DFT results

At the DD-r2SCAN level, the nitrogen-sulfur pair (N_O–S_O) in monoclinic HfO2 (P2_1/c) (lowest-energy structure taken separately for each charge) (remark: not checked against measurements) shows a lowest principal value of the elastic dipole (positive if it expands the crystal) (charge +1, Fermi level at the valence band top) of 3.5 eV, a middle principal value of the elastic dipole (positive if it expands the crystal) (charge +1, Fermi level at the valence band top) of 11.5 eV and a highest principal value of the elastic dipole (positive if it expands the crystal) (charge +1, Fermi level at the valence band top) of 20.5 eV.